First-principles data

rev-vdW-DF2 gives an ordered monolayer of the alkyne C12H5F17 (Si-H* + R-C≡CH → Si-CH=CHR*, R = 1H,1H,2H,2H-perfluorodecyl) on H-capped Si(111) (every first-layer Si bearing a single H) (3.13 molecules/nm², 2 per cell) a number of gauche bonds in the tails of 0 per cell, a mean number of bonds to the surface of 1 per molecule and a mean bond length from the molecule's C to the surface's Si of 1.87 Å. rev-vdW-DF2 gives an ordered monolayer of the thiol C11H24S (R-SH → RS* + H*, R = undecyl, H* on a surface anion) on bare anatase TiO2(101) (5.17 molecules per nm², 2 per cell) (remark: protons moved, so the layer isn't quite the equation's product) a number of gauche bonds in the tails of 0 per cell, a mean number of bonds to the surface of 1 per molecule and a mean bond length from the molecule's S to the surface's Ti of 2.60 Å. rev-vdW-DF2 predicts that an ordered monolayer of the carboxylic acid C12H24O3 (R-COOH → RCOO* + ½ H2, R = 11-hydroxyundecyl) on clean W(110) (4.04 molecules/nm², 2 per cell) has a number of gauche bonds in the tails of 0 per cell, a mean number of bonds to the surface of 2 per molecule and a mean bond length from the molecule's O to the surface's W of 2.10 Å. rev-vdW-DF2 predicts that an ordered monolayer of the silanetriol C12H25F3O3Si (O-H* + R-Si(OH)3 → O-Si(OH)2R* + H2O, R = 12,12,12-trifluorododecyl) on α-cristobalite SiO₂(101) (4.9 single silanols/nm²) (2.45 molecules/nm², 1 per cell) (remark: the silanes aren't cross-linked) has a number of gauche bonds in the tails of 0 per cell, a mean number of bonds to the surface of 1 per molecule and a bond length from the molecule's Si to the surface's O of 1.66 Å. rev-vdW-DF2 gives an ordered monolayer of the carboxylic acid C11H5F17O2 (R-COOH → RCOO* + ½ H2, R = 1H,1H,2H,2H-perfluorodecyl) on clean Mo(110) (2.86 molecules/nm², 1 per cell) (remark: a carboxylate has bent over, and binds through its carbon too) a number of gauche bonds in the tails of 0 per cell, a mean number of bonds to the surface of 6 per molecule, a mean bond length from the molecule's O to the surface's Mo of 2.17 Å and a mean bond length from the molecule's C to the surface's Mo of 2.46 Å. rev-vdW-DF2 gives an ordered monolayer of the sulfonic acid C8H18O3S (R-SO3H → RSO3* + H*, R = octyl, H* on a surface anion) on (1̄11) face of bare monoclinic ZrO₂ (4.51 molecules/nm², 2 per cell) a number of gauche bonds in the tails of 0 per cell, a mean number of bonds to the surface of 1.5 per molecule and a mean bond length from the molecule's O to the surface's Zr of 2.20 Å. rev-vdW-DF2 predicts that an ordered monolayer of the phosphonic acid C11H25O3P (R-PO(OH)2 → RPO3H* + ½ H2, R = undecyl) on clean Cu(111) (3.64 molecules/nm², 1 per cell) has a number of gauche bonds in the tails of 0 per cell, a mean number of bonds to the surface of 3 per molecule and a mean bond length from the molecule's O to the surface's Cu of 2.15 Å. rev-vdW-DF2 gives an ordered monolayer of the carboxylic acid C11H5F17O2 (R-COOH → RCOO* + H*, R = 1H,1H,2H,2H-perfluorodecyl, H* on a surface anion) on adsorbate-free Cu₂O(111) (3.23 molecules/nm², 1 per cell) (remark: a non-stoichiometric surface may be more stable; includes a rearrangement of the surface) a number of gauche bonds in the tails of 0 per cell, a mean number of bonds to the surface of 1 per molecule and a bond length from the molecule's O to the surface's Cu of 1.86 Å. rev-vdW-DF2 predicts that an ordered monolayer of the alcohol C4H10O (R-OH → RO* + H*, R = butyl, H* on a surface anion) on (001) face of bare monoclinic HfO₂ (3.79 molecules/nm², 1 per cell) has a number of gauche bonds in the tails of 0 per cell, a mean number of bonds to the surface of 2 per molecule and a mean bond length from the molecule's O to the surface's Hf of 2.15 Å. rev-vdW-DF2 predicts that an ordered monolayer of the phosphonic acid C12H27O3P (R-PO(OH)2 → RPO3* + H2, R = dodecyl) on clean Co(0001) (3.81 molecules/nm², 1 per cell) has a number of gauche bonds in the tails of 0 per cell, a mean number of bonds to the surface of 3 per molecule and a mean bond length from the molecule's O to the surface's Co of 1.91 Å. rev-vdW-DF2 predicts that an ordered monolayer of the phosphonic acid C4H11O3P (R-PO(OH)2 → RPO3H* + ½ H2, R = butyl) on bare TiN(100) (3.2 molecules per nm², 2 per cell) has a number of gauche bonds in the tails of 0 per cell, a mean number of bonds to the surface of 2 per molecule and a mean bond length from the molecule's O to the surface's Ti of 2.08 Å. rev-vdW-DF2 predicts that an ordered monolayer of the phosphonic acid C12H27O3P (R-PO(OH)2 → RPO3H* + ½ H2, R = dodecyl) on clean Ir(111) (4.49 molecules/nm², 2 per cell) has a number of gauche bonds in the tails of 0 per cell, a mean number of bonds to the surface of 2 per molecule and a mean bond length from the molecule's O to the surface's Ir of 2.19 Å.